Calculated properties

Task: estimate the DFT (r2SCAN) result for Ca_{La} in rhombohedral Zn17La2 (R-3m) (site fraction 1/4).
Answer: substitution energy E_sub 0.94 eV

Q: What does DFT-PBE give for the (1 1 0) surface plane of cubic ZnCuNi2 (Fm-3m) (6.1 Å thick)?
A: The E_vac − EF is 4.80 eV.

Task: estimate the PET-OMat-S (machine-learned potential) result for orthorhombic VTiSi2 (Cmmm).
Answer: Hill-averaged shear modulus GH 59.07 GPa and Hill Young's modulus EH 156.1 GPa

Q: What does PBE+D3(BJ) give for the (11-20) surface plane of hexagonal ordered Na0.75Li0.25S (P-6m2) (10.8 Å thick)?
A: The ionisation energy is 4.20 eV.

Task: estimate the DFT-PBE result for the (0 1 0) surface plane of orthorhombic LaSbO4 (Pbcn) (12.9 Å thick).
Answer: ionisation energy 5.09 eV

Task: estimate the LAK result for V_{Al}^{0} in C15 Al2Ca (Fd-3m) (24-atom supercell, Ca-rich conditions) (remark: doubtful: it includes the strain energy of another functional's geometry).
Answer: E_form 0.97 eV

Q: What does SevenNet-l3i5 (machine-learned potential) give for the (001) surface of HfTa2Ge6 (C222) (6.8 Å film)?
A: The surface energy σ is 1.53 J/m^2.

Task: estimate the PET-OMat-S (machine-learned potential) result for V_{Sb}^{0} in orthorhombic AlIn2As2Sb (Imm2) (30 atoms per supercell, pure elements as reference).
Answer: E_form 1.96 eV

Q: What does DFT-PBEsol give for an atomically thin sheet of ordered InTe0.5S0.5 (remark: doubtful: it includes the strain energy of another functional's geometry)?
A: The E_mix (reference: InTe and InS sheets of the same type) is 17.84 meV/atom.

Q: What does DFT-PBEsol give for the (10-10) surface plane of trigonal BiIn2Te3 (P-3m1) (15.3 Å thick)?
A: The E_vac − EF is 4.23 eV.

Q: What does DFT (LDA) give for the (0 0 1) surface plane of cubic NbC (8.9 Å thick)?
A: The surface energy σ is 1.83 J/m^2.
Experiment gives NbC (Fm-3m) a mean surface energy of 2.35 J/m².

Task: estimate the r²SCAN+D3(BJ) result for monoclinic LiBi4Sb4InTe14 (P2/m).
Answer: calculated energy band gap 0.00 eV

Task: estimate the DFT-PBEsol result for P_{S} in a sheet of WSSe (site fraction 1/12).
Answer: substitution energy E_sub 2.01 eV

Task: estimate the DFT-PBE result for Pt_{Cu} in L10 CuNi (site fraction 1/16).
Answer: substitution energy E_sub -0.50 eV

Q: What does HSEsol give for vanadium at the Zr position (site 3 of 3) in trigonal ZrSiC2 (P3m1) (with 16.7% vanadium) (remark: doubtful: the step to a band edge, which was taken from another method's bands, may not hold here)?
A: The calculated E_gap (HOMO-LUMO) is 0.000 eV.

Q: What does PBE+D3(BJ) give for hexagonal MoTiS4 (P-6m2)?
A: The density of states N(E) averaged over approximately EF ± 0.4 eV is 0.221 states/eV per atom.